Crystal; Space group; Case; Theory; Remark; Result
half-Heusler NbRuSb; -; -1.2% (001) biaxial strain; DFT-PBEsol; -; calculated band gap 0.27 eV
AlGaN₂; #65; -; MACE-MPA-0 (machine-learned potential); -; volume 11.6 Å³/atom
Ca₂CuO₂Br; #166; -; DFT (r2SCAN); doubtful; mean electron mass 1.07 m_e
Ba₂N₂F; #15; -; DFT (LDA); -; density of states within about 0.2 eV of the Fermi level 0.402 states/eV per atom
Ag₈SF₆; #148; -; r2SCAN+rVV10; -; volume 15.6 Å³/atom
stannite-type Cu₂CdSiTe₄; -; -; DFT (LDA); -; calculated band gap 0.24 eV
InGaN₂; #122; +1% (001) biaxial strain; GFN1-xTB (tight binding); -; volume 14.9 Å³/atom
Cs₂SrF₄; #139; -; rev-vdW-DF2; doubtful: it includes the strain energy of another functional's geometry; energy of formation -3.34 eV/atom